According to r2SCAN+D3(BJ), monoclinic hafnium tantalum tin selenide Hf2TaSn2Se10 (C2/m, No. 12) has a unit-cell parameter a of 14.06 Å, a b of 3.720 Å and a cell parameter along the c axis of 14.66 Å.
According to PBEsol, a Bi_Ba center in K2NiF4-type Ba2ZrO4 (1 in 10) has a unit-cell parameter a of 4.180 Å, a cell parameter along the c axis of 13.31 Å and a relative change in mean atomic volume of 0.265 %.
At the r2SCAN level, CoAuAgSn2 (P3m1) shows a unit-cell parameter a of 4.357 Å, a cell parameter along the c axis of 5.794 Å, a volumetric mass density of 10.48 g/cm³, an avg. NN distance r_NN of 2.688 Å and a smallest interatomic separation of 2.577 Å.
At the PBEsol level, Mg substituting for Zn in TaNi9Zn2 (P4/mmm) (1 in 8) shows a unit-cell parameter a of 3.576 Å, a cell parameter along the c axis of 10.59 Å, a mean dopant-site bond length (CN = 12) of 2.545 Å and a relative change in mean atomic volume of 0.523 %.
According to r2SCAN, monoclinic titanium copper silicide Ti4CuSi4 (C2/m, No. 12) has a unit-cell parameter a of 9.220 Å, a b of 3.621 Å and a cell parameter along the c axis of 8.317 Å.
According to r2SCAN, Ca3ZnO (R-3m) has a unit-cell parameter a of 6.792 Å and a cell parameter along the c axis of 8.320 Å.
At the r2SCAN level, cubic Hf-Pd-Cu-In compound HfPdCuIn (F-43m, No. 216) shows a unit-cell parameter a of 6.454 Å, a volumetric mass density of 11.45 g/cm³, an avg. NN distance r_NN of 2.795 Å and an average distance d_avg from Hf to the 8 nearest atoms of 2.795 Å.
According to PBEsol, monoclinic Ca-Sn-Bi compound CaSn2Bi2 (P21/m, No. 11) (remark: doubtful: the k-mesh, or the interpolation on it, may be too coarse) has a unit-cell parameter a of 4.816 Å, a b of 4.596 Å and a cell parameter along the c axis of 13.10 Å.
At the r2SCAN level, Zn substituting for Mg in MgGeAs2 (I-42d) (1 in 8) shows a unit-cell parameter a of 5.922 Å, a cell parameter along the c axis of 11.13 Å, a mean dopant-site bond length (CN = 4) of 2.515 Å and a relative change in mean atomic volume of -1.039 %.
At the r2SCAN+D3(BJ) level, TiMo3S4Se4 (P3m1) shows a unit-cell parameter a of 3.272 Å and a cell parameter along the c axis of 25.21 Å.
According to r2SCAN+rVV10, a Zr_In center (site 2 of 2) in rhombohedral indium telluride In3Te4 (R-3m, No. 166) (1 in 12) has a unit-cell parameter a of 4.274 Å, a cell parameter along the c axis of 41.27 Å, a mean dopant-site bond length (CN = 6) of 2.951 Å and a relative change in mean atomic volume of 0.235 %.
At the PBEsol level, SrSm2Al2O7 (I4/mmm) shows a unit-cell parameter a of 3.707 Å and a cell parameter along the c axis of 19.72 Å. Measurements on SrSm2Al2O7 (I4/mmm) find a = 3.716, c = 19.876 Å (Ruddlesden-Popper n=2).
At the PBEsol level, vanadium incorporated on the Ta sublattice in cubic thallium tantalum fluoride TlTaF6 (Fm-3m, No. 225) (1 in 4) shows a unit-cell parameter a of 9.348 Å, a mean dopant-site bond length (CN = 6) of 1.786 Å and a relative change in mean atomic volume of -1.819 %.
At the r2SCAN level, tetragonal Cu-Al compound CuAl3 (I4/mmm, No. 139) shows a unit-cell parameter a of 3.887 Å and a cell parameter along the c axis of 7.789 Å.
According to r2SCAN, Ba2SnBi2 (P4/mbm) has a unit-cell parameter a of 8.567 Å and a cell parameter along the c axis of 5.222 Å.
At the r2SCAN level, Al substituting for Sn in La5Sn2O12 (C2/m) (1 in 4) shows a unit-cell parameter a of 13.01 Å, a b of 6.145 Å, a cell parameter along the c axis of 7.755 Å, a mean dopant-site bond length (CN = 6) of 1.930 Å and a relative change in mean atomic volume of -1.806 %.
At the r2SCAN level, a Se_Br center in tetragonal beryllium copper bromide BeCu2Br4 (I-42m, No. 121) (1 in 20) shows a unit-cell parameter a of 5.680 Å, a cell parameter along the c axis of 10.36 Å, a mean dopant-site bond length (CN = 3) of 2.234 Å and a relative change in mean atomic volume of 0.200 %.
At the r2SCAN level, an Ag_Rh center (4-fold site) in tetragonal La-Rh-Cu-Al compound La2Rh3CuAl4 (P-4m2, No. 115) (1 in 12) shows a unit-cell parameter a of 4.308 Å, a cell parameter along the c axis of 10.26 Å, a mean dopant-site bond length (CN = 4) of 2.569 Å and a relative change in mean atomic volume of 0.927 %.
At the PBEsol level, tetragonal USAs (P4/nmm, No. 129) shows a unit-cell parameter a of 3.800 Å and a cell parameter along the c axis of 7.932 Å. In the lab, it shows a = 3.884, c = 8.176 Å (ZrSiS type).
According to r2SCAN+D3(BJ), a Lu_Hf center (site 3 of 4) in monoclinic ordered HfS0.25Se0.75Te (Pm, No. 6) (1 in 8) has a unit-cell parameter a of 6.709 Å, a b of 3.838 Å, a cell parameter along the c axis of 13.13 Å, a mean dopant-site bond length (CN = 6) of 2.821 Å and a relative change in mean atomic volume of 0.518 %.
At the PBEsol level, monoclinic La-Ag-Ga compound La6AgGa (C2/m, No. 12) shows a unit-cell parameter a of 7.513 Å, a b of 7.514 Å and a cell parameter along the c axis of 9.254 Å.
At the r2SCAN level, Cl substituting for O (site 3 of 4) in Ca3Mn2O7 (Cmc21) (1 in 28) (remark: not the ground state) shows a unit-cell parameter a of 19.11 Å, a b of 5.365 Å, a cell parameter along the c axis of 5.374 Å, a mean dopant-site bond length (CN = 2) of 2.226 Å and a relative change in mean atomic volume of 3.755 %.
According to PBEsol, a Hf_La center in rhombohedral lanthanum iridium hydride LaIrH6 (R-3m, No. 166) (1 in 4) has a unit-cell parameter a of 4.496 Å, a cell parameter along the c axis of 11.58 Å, a mean dopant-site bond length (CN = 12) of 2.296 Å and a relative change in mean atomic volume of -5.678 %.
At the PBEsol level, a Cu_Ga center in rhombohedral Mn-Ga compound MnGa4 (R-3m, No. 166) (1 in 24) shows a unit-cell parameter a of 7.763 Å, a cell parameter along the c axis of 4.792 Å, a mean dopant-site bond length (CN = 2) of 2.458 Å and a relative change in mean atomic volume of -0.704 %.
At the r2SCAN level, an Ag_Rh center (site 2 of 3) in tetragonal W-Rh-Zn compound W4Rh5Zn (P4/mmm, No. 123) (20% Ag) shows a unit-cell parameter a of 2.762 Å, a cell parameter along the c axis of 19.29 Å, a mean dopant-site bond length (CN = 12) of 2.877 Å and a relative change in mean atomic volume of 2.407 %.
According to r2SCAN, a Pb_Al center (next to 8 Al and 4 W) in tetragonal W-Ru-Al compound W2RuAl5 (P4/mmm, No. 123) (1 in 20) has a unit-cell parameter a of 3.827 Å, a cell parameter along the c axis of 8.258 Å, a mean dopant-site bond length (CN = 12) of 2.892 Å and a relative change in mean atomic volume of 2.306 %.
At the HSE06 level, Cs2PbCl2At2 (I4/mmm) shows a unit-cell parameter a of 5.757 Å, a cell parameter along the c axis of 19.66 Å, a volumetric mass density of 4.913 g/cm³, an avg. NN distance r_NN of 3.263 Å and a smallest interatomic separation of 2.879 Å.
According to r2SCAN, cubic Mg-Sc-Cu-Zn compound MgScCuZn (F-43m, No. 216) has a unit-cell parameter a of 6.437 Å, a volumetric mass density of 4.935 g/cm³, an avg. NN distance r_NN of 2.787 Å and a smallest interatomic separation of 2.787 Å.
According to r2SCAN, a Cd_Ca center (4-fold site) in orthorhombic calcium tin fluoride Ca3SnF2 (Cmcm, No. 63) (1 in 12) has a unit-cell parameter a of 9.083 Å, a b of 11.78 Å, a cell parameter along the c axis of 5.217 Å, a mean dopant-site bond length (CN = 4) of 2.996 Å and a relative change in mean atomic volume of 1.779 %.
At the r2SCAN level, a Li_Pt center in trigonal Pt-Al compound Pt2Al3 (P-3m1, No. 164) (1 in 12) shows a unit-cell parameter a of 4.220 Å, a cell parameter along the c axis of 5.182 Å, a mean dopant-site bond length (CN = 11) of 2.706 Å and a relative change in mean atomic volume of 0.295 %.
At the PBEsol level, Na2PdSe2 (Cmc21) shows a unit-cell parameter a of 3.694 Å, a b of 10.69 Å, a cell parameter along the c axis of 11.24 Å, a volumetric mass density of 4.644 g/cm³, an avg. NN distance r_NN of 2.660 Å and a smallest interatomic separation of 2.463 Å.
At the PBEsol level, monoclinic cesium mercury selenide Cs2Hg3Se4 (C2/m, No. 12) shows a unit-cell parameter a of 13.75 Å, a b of 14.47 Å and a cell parameter along the c axis of 6.525 Å.